First-principles data

Compound & Space group & Theory & Result \\
\hline
YRhPdAu & Pmmm, #47 & r2SCAN meta-GGA & interband contribution to ε$_2$ at 0.5 eV 24; interband contribution to ε$_2$ at 0.75 eV 14; interband contribution to ε$_2$ at 1 eV 10; interband contribution to ε$_2$ at 1.25 eV 17; interband contribution to ε$_2$ at 1.5 eV 16; interband contribution to ε$_2$ at 2 eV 22 \\
Co$_4$Cu & I4/m, #87 & r2SCAN meta-GGA & interband contribution to ε$_2$ at 3 eV 14; interband contribution to ε$_2$ at 5 eV 4.9 \\
SrPd$_2$GeSb & P4/nmm, #129 & r2SCAN meta-GGA & interband contribution to ε$_2$ at 0.5 eV 52; interband contribution to ε$_2$ at 0.75 eV 38; interband contribution to ε$_2$ at 1 eV 31; interband contribution to ε$_2$ at 1.25 eV 20; interband contribution to ε$_2$ at 1.5 eV 15; interband contribution to ε$_2$ at 2 eV 8.5 \\
Cs$_4$AgSb$_2$Cl$_{12}$ & R$\bar{3}$m, #166 & r2SCAN+rVV10 & interband contribution to ε$_2$ at 3 eV 0.43; interband contribution to ε$_2$ at 5 eV 3.7 \\
YCu$_5$ & F$\bar{4}$3m, #216 & r2SCAN meta-GGA & interband contribution to ε$_2$ at 3 eV 9.5; interband contribution to ε$_2$ at 5 eV 8.2 \\
Ta$_{14}$NbAl & Cmmm, #65 & r2SCAN meta-GGA & interband contribution to ε$_2$ at 0.5 eV 131; interband contribution to ε$_2$ at 0.75 eV 60; interband contribution to ε$_2$ at 1 eV 37; interband contribution to ε$_2$ at 1.25 eV 28; interband contribution to ε$_2$ at 1.5 eV 23; interband contribution to ε$_2$ at 2 eV 14 \\
MgHfNi$_2$ & Fm$\bar{3}$m, #225 & r2SCAN meta-GGA & interband contribution to ε$_2$ at 0.5 eV 87; interband contribution to ε$_2$ at 0.75 eV 27; interband contribution to ε$_2$ at 1 eV 8.8; interband contribution to ε$_2$ at 1.25 eV 5.2; interband contribution to ε$_2$ at 1.5 eV 4.6; interband contribution to ε$_2$ at 2 eV 9.5 \\
Mg$_3$TiPt$_4$ & P4/mmm, #123 & r2SCAN meta-GGA & interband contribution to ε$_2$ at 0.5 eV 58; interband contribution to ε$_2$ at 0.75 eV 52; interband contribution to ε$_2$ at 1 eV 51; interband contribution to ε$_2$ at 1.25 eV 37; interband contribution to ε$_2$ at 1.5 eV 24; interband contribution to ε$_2$ at 2 eV 16 \\
NbPd$_{14}$Zn & P4/mmm, #123 & r2SCAN meta-GGA & interband contribution to ε$_2$ at 0.5 eV 89; interband contribution to ε$_2$ at 0.75 eV 67; interband contribution to ε$_2$ at 1 eV 54; interband contribution to ε$_2$ at 1.25 eV 46; interband contribution to ε$_2$ at 1.5 eV 44; interband contribution to ε$_2$ at 2 eV 25 \\
Ca4PtGe3 & Pmm2 & r2SCAN meta-GGA & interband contribution to ε$_2$ at 0.5 eV 16; interband contribution to ε$_2$ at 0.75 eV 18; interband contribution to ε$_2$ at 1 eV 16; interband contribution to ε$_2$ at 1.25 eV 14; interband contribution to ε$_2$ at 1.5 eV 11; interband contribution to ε$_2$ at 2 eV 11 \\
CaCu$_4$Si$_3$ & P4/mmm, #123 & r2SCAN meta-GGA & interband contribution to ε$_2$ at 3 eV 5.7; interband contribution to ε$_2$ at 5 eV 7.6 \\
La$_2$BiNF & I$\bar{4}$m2, #119 & r2SCAN meta-GGA & interband contribution to ε$_2$ at 3 eV 6.6; interband contribution to ε$_2$ at 5 eV 8.2 \\
CaIr$_3$Si$_7$ & R$\bar{3}$c, #167 & r2SCAN meta-GGA & interband contribution to ε$_2$ at 0.5 eV 21; interband contribution to ε$_2$ at 0.75 eV 14; interband contribution to ε$_2$ at 1 eV 11; interband contribution to ε$_2$ at 1.25 eV 11; interband contribution to ε$_2$ at 1.5 eV 8.9; interband contribution to ε$_2$ at 2 eV 13 \\
Ta$_2$AuAl & Pmmm, #47 & r2SCAN meta-GGA & interband contribution to ε$_2$ at 3 eV 19; interband contribution to ε$_2$ at 5 eV 8.2 \\
YbAuBi & P6$_3$mc, #186 & r2SCAN+rVV10 & interband contribution to ε$_2$ at 0.5 eV 30; interband contribution to ε$_2$ at 0.75 eV 25; interband contribution to ε$_2$ at 1 eV 19; interband contribution to ε$_2$ at 1.25 eV 17; interband contribution to ε$_2$ at 1.5 eV 13; interband contribution to ε$_2$ at 2 eV 17 \\
Sc2Pd2Ga3 & C2/m & r2SCAN meta-GGA & interband contribution to ε$_2$ at 3 eV 10; interband contribution to ε$_2$ at 5 eV 8.7 \\
FeNi$_4$Pt$_4$ & I4/mmm, #139 & r2SCAN meta-GGA & interband contribution to ε$_2$ at 3 eV 12; interband contribution to ε$_2$ at 5 eV 5.4 \\
half-Heusler LaPtBi & - & r2SCAN+rVV10 & interband contribution to ε$_2$ at 3 eV 7.2; interband contribution to ε$_2$ at 5 eV 12 \\
La5MgCu4 & P4/mmm & r2SCAN meta-GGA & interband contribution to ε$_2$ at 3 eV 8.2; interband contribution to ε$_2$ at 5 eV 6.6 \\
Ag$_8$BiSe$_6$ & R$\bar{3}$, #148 & r2SCAN meta-GGA & interband contribution to ε$_2$ at 0.5 eV 3.7; interband contribution to ε$_2$ at 0.75 eV 1.8; interband contribution to ε$_2$ at 1 eV 2.1; interband contribution to ε$_2$ at 1.25 eV 1.3; interband contribution to ε$_2$ at 1.5 eV 0.73; interband contribution to ε$_2$ at 2 eV 6.9 \\
Pd$_3$PtZn$_4$ & Pmmm, #47 & r2SCAN meta-GGA & interband contribution to ε$_2$ at 0.5 eV 71; interband contribution to ε$_2$ at 0.75 eV 20; interband contribution to ε$_2$ at 1 eV 12; interband contribution to ε$_2$ at 1.25 eV 9.9; interband contribution to ε$_2$ at 1.5 eV 9.1; interband contribution to ε$_2$ at 2 eV 9.5 \\
Y$_4$RuTe$_3$ & Cmmm, #65 & r2SCAN+rVV10 & interband contribution to ε$_2$ at 3 eV 8.1; interband contribution to ε$_2$ at 5 eV 10 \\
Hf$_4$IrAg & P4/mmm, #123 & r2SCAN meta-GGA & interband contribution to ε$_2$ at 3 eV 17; interband contribution to ε$_2$ at 5 eV 10 \\
AgBi$_4$Te$_7$ & P$\bar{3}$m1, #164 & r2SCAN+rVV10 & interband contribution to ε$_2$ at 3 eV 24; interband contribution to ε$_2$ at 5 eV 2.5 \\
Ti$_2$TeS$_2$ & P2$_1$/m, #11 & r2SCAN meta-GGA & interband contribution to ε$_2$ at 3 eV 10; interband contribution to ε$_2$ at 5 eV 7.8 \\
La$_3$Ru & Cmcm, #63 & r2SCAN meta-GGA & interband contribution to ε$_2$ at 0.5 eV 86; interband contribution to ε$_2$ at 0.75 eV 57; interband contribution to ε$_2$ at 1 eV 44; interband contribution to ε$_2$ at 1.25 eV 30; interband contribution to ε$_2$ at 1.5 eV 24; interband contribution to ε$_2$ at 2 eV 22 \\
LaPd$_4$Sb & Cmmm, #65 & r2SCAN meta-GGA & interband contribution to ε$_2$ at 0.5 eV 47; interband contribution to ε$_2$ at 0.75 eV 44; interband contribution to ε$_2$ at 1 eV 31; interband contribution to ε$_2$ at 1.25 eV 29; interband contribution to ε$_2$ at 1.5 eV 23; interband contribution to ε$_2$ at 2 eV 14 \\
ZrTaMn$_2$ & P4/mmm, #123 & r2SCAN meta-GGA & interband contribution to ε$_2$ at 3 eV 25; interband contribution to ε$_2$ at 5 eV 12 \\
La$_2$Ni$_4$AgAs$_3$ & P$\bar{4}$m2, #115 & r2SCAN meta-GGA & interband contribution to ε$_2$ at 3 eV 9.9; interband contribution to ε$_2$ at 5 eV 7.6 \\
Pd$_2$PtGe & P4/mmm, #123 & r2SCAN meta-GGA & interband contribution to ε$_2$ at 3 eV 18; interband contribution to ε$_2$ at 5 eV 6.6 \\
Sc2Mg3Ru & P4/mmm & r2SCAN meta-GGA & interband contribution to ε$_2$ at 3 eV 11; interband contribution to ε$_2$ at 5 eV 4.4 \\
Y$_4$Ru$_3$Cu & P4/mmm, #123 & r2SCAN meta-GGA & interband contribution to ε$_2$ at 3 eV 10; interband contribution to ε$_2$ at 5 eV 9.7 \\